The reaction SiCl2(g) + Cl* → SiCl3* (insertion in a surface bond) at a surface Si atom on Cl-covered Si(001)-2×1 (2.36 nm² cell) was studied in r2SCAN+rVV10, where its product-state bond length of the newly formed Si–Si bond equals 2.35 Å and its d(Si-Cl) of the new bond, product equals 2.05 Å.